compound, space group, functional, result
Mg3Cd2HgTe6, P3m1, GGA-PBEsol, elastic constant C13 26.56 GPa; elastic constant C33 63.02 GPa; elastic constant C44 10.34 GPa; Poisson's ratio (Hill average) 0.357; longitudinal speed of sound in a polycrystal 3.268 km/s; transverse speed of sound in a polycrystal 1.542 km/s
Zn2C, P63/mmc, TM, formation energy 0.99 eV per atom
Cd2HgMgS4, Pmm2, HSE06, theoretical smallest direct gap 1.965 eV
HfZrVN2, R3m, GGA-PBEsol, volume 12.4 Å³ per atom
Mg2SnSiN4, I-4, PET-OMAD-S (machine-learned potential), shear modulus (Hill average) 70.41 GPa; Young's modulus (Hill average) 182.2 GPa; elastic constant C11 220.4 GPa; elastic constant C12 101.5 GPa; elastic constant C13 127.2 GPa; elastic constant C33 175.7 GPa
ordered GaP0.5Sb0.5, R3m, PET-OMAD-S (machine-learned potential), mean lattice thermal conductivity at 300 K 18.20 W/(m K); lattice thermal conductivity across the c axis at 300 K 18.63 W/(m K); lattice thermal conductivity along the c axis at 300 K 17.32 W/(m K); mean lattice thermal conductivity at 300 K with a single isotope of each element 18.59 W/(m K)
Sr4Cd3AgIn4, Pm, GGA-PBEsol, volume 27.7 Å³ per atom
Ir2Si, Fm-3m, GGA-PBEsol, volume 14.6 Å³ per atom